DFT results

With optB88-vdW//rev-vdW-DF2, we obtain for adsorbed SiH2Cl2 on Si-terminated Mo3Si(110) carrying 17.7 pre-adsorbed Mo per nm² (1.35 nm² cell) (remark: the same calculation in rev-vdW-DF2 missed its lab check on clean surfaces; an adsorbed state may be short-lived; it may split as it lands) an adsorption energy (negative if bound) of -1.25 eV.

With LAK on r²SCAN geometries, we obtain for P-4m2 Si3Ge with 3.8×10²⁰ C atoms/cm³ occupying 1.04% of the Si positions (ordered alloy, periodic array of neutral dopants, site beside 4 Si, at the undoped r2SCAN lattice, site symmetry -42m, no spin-orbit coupling) (remark: the same calculation in HSE06 missed its lab check; another form is close in energy, and other methods may prefer it) a calculated change in the band gap on doping (between the host-like band edges) of -0.020 eV.

With r2SCAN, we obtain for solute Sb atoms in cubic WN in Pm-3m (rich limits set by the pure elements or spontaneous vacancies, ignoring other compounds) (remark: not checked against measurements) an equilibrium activation energy of diffusion as an interstitial, from its most stable site (W-rich) of 5.22 eV and an equilibrium activation energy of diffusion as an interstitial, from its most stable site (N-rich) of 6.18 eV.

With r2SCAN, we obtain for a Ga atom (bonded to 4 O; 3.10 Å from the defect) at interstitial H (charge -1; as H on metal; nearest metals Ga at 1.7 Å, Zn at 1.7 Å, Ga at 3.0 Å, Ga at 3.1 Å and Ga at 3.2 Å) in a-Ga-Zn-O (cation ratio Ga:Zn = 5:1) (remark: such values missed their lab check; a learned potential made the glass; usually not the lowest form at this charge; includes a lasting rearrangement of the glass) a quadrupole coupling C_Q of ⁷¹Ga of -13.6 MHz and a field-gradient asymmetry η of 0.42.

With B3LYP-D4/C-PCM, we obtain for the intermediate in the aqueous oxidation of the Si-Si bond of SiH(OH)-SiH2 in the ring SiH(OH)(SiH2)5 (a cluster model of amorphous silicon) by HO2⁻ (3 further explicit waters, etchant at 1 mol/L, multistep oxidation; at this point: adduct) a Si-Si distance (bond to the leaving group) of 2.377 Å.

With r²SCAN+rVV10, we obtain for Hf0.5Zr0.5O2 (polar orthorhombic, No. 29) doped with Sc on 3.12% of cation sites and H on 1.56% of anion sites (stress-free, one quasi-random Zr16Hf15ScO63H cell, uniform polarization reversal with oxygen crossing the cation planes, through Pbcm) (remark: this method missed its lab check; real films switch at far lower fields) an intrinsic coercive field from the path's steepest slope (forward) of 15.2 MV/cm and an intrinsic coercive field from the path's steepest slope (backward) of 15.1 MV/cm.

With r²SCAN ΔSCF on r²SCAN+rVV10 geometries, we obtain for a surface Co atom (bonded to 9 Co, and to C of the adsorbate; level with the adsorbate-free surface's top heavy atom) beside intact adsorbed PhSH on adsorbate-free Co (0001) facet (coverage 1.19 per nm²) (remark: its lab check passed, but had no case like this; its calibration, in a metal, may not carry over; at best metastable, as a reacted form is lower; about the mean of a spin-split line) a core-level Co 2p3/2 binding energy (from the Fermi level, calibrated to one measured line) of 778.31 eV.

With LC-ωPBE-D3(BJ)/SMD//B3LYP-D4, we obtain for the aqueous cleavage of the Ti-N bond of Ti(OOH)(OH)2-NHTi(OH)3 (a cluster model of titanium nitride in peroxide) by H3PO4 (3 further explicit waters, etchant at 1 mol/L, a path on which the metal first binds the new group) (remark: this method missed its lab check; the change with temperature is unreliable; the metal has fewer neighbors than in many solids, so may react far more easily than its film; the metal may hold too few waters; ωB97M-V's barriers on metals are below measured ones; forms with a further bridge, which can be much lower, were left out) a log10 of the Eyring rate per bond in s⁻¹ (80 °C, 1 mol/L of etchant) of 7.1 and a log10 of the Eyring rate per bond in s⁻¹ (160 °C, 1 mol/L of etchant) of 8.3.

With harmonic transition-state theory on r²SCAN+rVV10//rev-vdW-DF2, we obtain for HCHO* dissociation to HCO* + H* on CO/Mo(110) with 12.5 CO species/nm² (1.12 nm² cell) (remark: the same calculation in rev-vdW-DF2 missed its lab check on clean surfaces' barriers; the barrier may be too high, as the path starts above the reactants' lowest state; any barrier to entering the layer is left out) a log10 of the reaction probability per collision from the gas (300 °C, if the layer doesn't block it) of 0.0.

With r2SCAN, we obtain for cubic BAs in F-43m (under a constant hydrostatic pressure of 8 GPa, in tension along [100], other stresses relaxed, stress and strain counted from the hydrostatic state) a distance between the B-As neighbours that the load stretches most (at 12.5% tensile strain) of 2.101 Å, a distance between the B-As neighbours that the load stretches most (at 15% tensile strain) of 2.118 Å, a distance between the B-As neighbours that the load stretches most (at 17.5% tensile strain) of 2.135 Å, a distance between the B-As neighbours that the load stretches most (at 20% tensile strain) of 2.154 Å, a distance between the B-As neighbours that the load stretches most (at 22.5% tensile strain) of 2.172 Å and a distance between the B-As neighbours that the load stretches most (at 25% tensile strain) of 2.192 Å.

With PBEsol on rescaled r²SCAN geometries, we obtain for a free-standing (110) slab, 0.48 nm thick, of cubic HfN in Fm-3m (3 atomic layers, 300 K, current along [001]) (remark: not checked against measurements) a ballistic conductance per width (Fermi level shifted by -0.2 eV) of 3.03 G₀/nm, a ballistic conductance per width (Fermi level shifted by -0.1 eV) of 3.44 G₀/nm, a ballistic conductance per width (Fermi level shifted by +0.1 eV) of 4.17 G₀/nm and a ballistic conductance per width (Fermi level shifted by +0.2 eV) of 4.33 G₀/nm.

With rev-vdW-DF2, we obtain for one rhodium atom incorporated on the tantalum sublattice of TaSi2 at 1.2 Å below the silicon-terminated (10-12) face (remark: this method missed its lab check on pure metals) a substitution energy (Rh taken from solid Rh, Ta returned to solid Ta) of -0.12 eV and a segregation energy (from the like site 4.2 Å deep, negative if this site is favored) of -1.03 eV.

Calculations on the reaction Si2H6* → 2 SiH3* on Si-terminated NiSi2(111) precovered with 7.8 CO per nm² (1.15 nm² cell) with harmonic transition-state theory on r²SCAN+rVV10//rev-vdW-DF2 (remark: the same calculation in rev-vdW-DF2 missed its lab check on clean surfaces' barriers; the layer has a lower arrangement that the search missed; counts from the reactant's rearranged layer; the top may be too high, as its layer is in a higher form than the reactant's; the layer is metastable) yield a log10 of the reaction probability per collision from the gas (300 °C, if the layer doesn't block it) of -12.7.

With rev-vdW-DF2 on r²SCAN+rVV10 geometries, we obtain for the reaction Si-O + NH3 → Si-NH2 + H-O of one molecule with one Si-O bond in borosilicate glass with four B to 15 Si (modelled as Si30B8O72) (at one 1.61 Å bond picked as typical, with the attacked Si bonded to 4 O, and the leaving O to 2 Si at an angle of 148° to the bond) (remark: barely checked against measurements; the glass is a bond-switching model; probably about 0.2 eV too low, to judge by coupled cluster on molecules) a transition-state energy (relative to the free gas and the empty glass) of 1.31 eV and an activation barrier (from the molecule's lowest state beside the bond) of 1.74 eV.

Calculations on the reaction Rh(cod)(Cp)* + O* → Rh(cyclo[CH2CH2CHCHCH2CHCHCH])(Cp)* + OH* on Rh(211) precovered with 7.9 O per nm² (1.78 nm² cell, cod: 1,5-cyclooctadiene) with harmonic transition-state theory on optB88-vdW//rev-vdW-DF2 (remark: the same calculation in rev-vdW-DF2 missed its lab check on clean surfaces' barriers; the surface itself rearranges; the layer rearranges into a higher form than its reference, and a lower one may exist; an adsorbate's ring lies on the surface, and has nearly left its metal; the barrier may be too high, as the path starts above the reactants' lowest state; may be too fast, as any rise to the separated fragments isn't counted) yield a log10 of the forward rate constant in s⁻¹ (200 °C, per site at unit coverages) of 5.5, a log10 of the forward rate constant in s⁻¹ (300 °C, per site at unit coverages) of 7.2 and a log10 of the forward rate constant in s⁻¹ (400 °C, per site at unit coverages) of 8.4.

With DD-r²SCAN, we obtain for Fe(Al) in rhombohedral LaAlO3 (net spin 4 μB at charge +1 and 5 μB at charge 0) (remark: such values missed their lab check) a relaxation energy (charge +1, from the geometry of charge 0) of 1.02 eV, a Huang Rhys factor (charge +1, from the geometry of charge 0) of 20, an effective phonon energy (charge +1, along the +1/0 configuration coordinate) of 43 meV, a relaxation energy (charge 0, from the geometry of charge +1) of 1.34 eV, a Huang Rhys factor (charge 0, from the geometry of charge +1) of 26 and an effective phonon energy (charge 0, along the +1/0 configuration coordinate) of 47 meV.